| Crystal | Symmetry | Method | Result |
|---|---|---|---|
| Y₃Ru₂Au | #123 | r2SCAN meta-GGA | C11 189 GPa; C12 51.0 GPa; C13 87.6 GPa; C33 140 GPa; C44 39.4 GPa; C66 37.6 GPa |
| Ti₄V₂O₉ | #9 | HSE06 hybrid DFT | maximum absolute site-projected moment within V spheres 2.08 μB; maximum absolute site-projected moment within Ti spheres 0.62 μB |
| PbHgO | #129 | r2SCAN+rVV10 | free-carrier plasma frequency 0.75 eV; root mean square (RMS) electron velocity on the Fermi surface 3.05 ×10⁵ m/s; bulk resistivity × electron mean free path 338 ×10⁻¹⁶ Ω m²; ωp,min 0.51 eV; maximum plasma energy ħω_p 0.84 eV; ρ × λ (best axis) 304 ×10⁻¹⁶ Ω m² |
| ordered SrTe₀.₈S₀.₂ | #139 | r2SCAN+rVV10 | electron effective mass in the ab plane 0.32 m_e; conduction-band effective mass along c 0.61 m_e |
| Ca₂Ir₂In₃Ga | #8 | r2SCAN meta-GGA | Fermi-level density of states g(EF) in the presence of SOC 0.50 per eV per atom |
| CaLaPdAg | #216 | r2SCAN meta-GGA | silver 4d occupation number per atom 9.8; mean energy of the filled silver 4d states measured from the Fermi level -5.21 eV |
| CoNi₃ | #139 | r2SCAN meta-GGA | real part of the dielectric function at 633 nm -12; imaginary permittivity ε″ at 633 nm 26 |
| Sc6Ge2SiS3 | C2/m | r2SCAN meta-GGA | abs. cross section per particle volume (small sphere in water, 400–700 nm) 18 μm²/μm³; abs. cross section per particle volume (small sphere in water, 700–1350 nm) 6.5 μm²/μm³ |
| VMo6 | R-3m | r2SCAN meta-GGA | interband contribution to ε2 at 0.5 eV 31; interband contribution to ε2 at 0.75 eV 21; interband contribution to ε2 at 1 eV 28; interband contribution to ε2 at 1.25 eV 34; interband contribution to ε2 at 1.5 eV 37; interband contribution to ε2 at 2 eV 29 |
| V2RuPd6 | C2/m | r2SCAN meta-GGA | μ_V 1.53 μB; μ_Ru -1.02 μB |
| Sc₁₂Ni₆Te | #204 | r2SCAN meta-GGA | Sc-3d N(EF) per eV per Sc atom 0.79; Ni-3d N(EF) per eV per Ni atom 0.32; Te-5s N(EF) per eV per Te atom 0.028; Te-5p N(EF) per eV per Te atom 0.078 |
| Hf2SnN MAX phase | P63/mmc | r2SCAN meta-GGA | bare Drude plasma energy 5.70 eV; unscreened plasma energy (minimum over polarisation directions) 3.79 eV; lowest bulk plasmon energy 16.58 eV; solar-weighted absorptance of an optically thick sample 38 %; daylight transmittance of a 10 nm film 21 %; spectral width of the indefinite-permittivity range 0.00 eV |
| PrSeF | #129 | r2SCAN meta-GGA | density-of-states mass of conduction electrons 0.45 m_e; effective DOS Nc (T = 300 K) 7.6e+18 cm⁻³; CB1–CB2 separation 1.35 eV; effective mass of a hole (m*h) 0.55 m_e; hole DOS mass mdh 1.6 m_e; valence band effective density of states Nv at 300 K 5e+19 cm⁻³ |
| K₂BaNpO₅ | #71 | HSE06 hybrid DFT | calculated bandgap 4.06 eV |
| Ag12In3Sn | P4/mmm | r2SCAN meta-GGA | lightness in the CIE L*a*b* color space 92; color coordinate a* 0.00; CIELAB b* 13; CIELAB chroma 13 |
| Mn₂Co₂NiPtGa₂ | #115 | r2SCAN meta-GGA | saturation magnetisation μ_0M_s 1.18 T; P(EF) 55 % |